Mn₃CdSe₂Te₂ (R3m), at 1 GPa by HISS (remark: not the ground state) → magnetic moment 1.9 μB per atom
TiUCsTe₅ (Pmma), ε_biax = +1.6% in the (001) plane by hybrid DFT (HSE06) → magnetic moment 0.3 μB per atom